Computed values

crystal & case & method & result \\
\hline
adsorbate-free α-Al$_2$O$_3$(1-102) & recoil ejection of O from the surface, outward normal impulse on the oxygen atom, bound to the surface via 4 aluminum neighbors and recessed 0.92 Å from the highest atom, recoil energy 13.66 eV, one trajectory in a 1.22 nm² cell at 0 K & r2SCAN molecular dynamics & magnetic moment within the O's atomic spheres (at 4.26 fs) 0.00 μB; magnetic moment within the O's atomic spheres (at 8.84 fs) 0.00 μB; magnetic moment within the O's atomic spheres (at 13.08 fs) 0.00 μB; magnetic moment within the O's atomic spheres (at 18.97 fs) 0.44 μB; magnetic moment within the O's atomic spheres (at 26 fs) 0.96 μB; magnetic moment within the O's atomic spheres (at 32.81 fs) 1.01 μB \\
fluorinated monoclinic HfO2(-111), with 18.3 F per nm² & recoil ejection of O from the surface, kick along the outward normal to the O atom, which has 4 O-Hf bonds to the surface and lies 2.94 Å below the highest atom, 1.31 nm² cell at 0 K, one trajectory after a recoil of 18.95 eV & r2SCAN molecular dynamics & magnetic moment within the O's atomic spheres (at 48.35 fs) 1.35 μB; magnetic moment within the O's atomic spheres (at 66.13 fs) 1.45 μB; magnetic moment within the O's atomic spheres (at 89.08 fs) 1.57 μB; magnetic moment within the O's atomic spheres (at 115.1 fs) 1.57 μB; magnetic moment within the O's atomic spheres (at 142.24 fs) 1.57 μB \\